{"formula": "Zn₃CdSr₂P₄", "sg": "Pm, no. 6", "xc": "r²SCAN", "max(⟨m_e*⟩, ⟨m_h*⟩) [m₀]": 0.40}
{"formula": "CaMg2As2", "sg": "P-3m1", "xc": "r²SCAN", "max(⟨m_e*⟩, ⟨m_h*⟩) [m₀]": 0.43}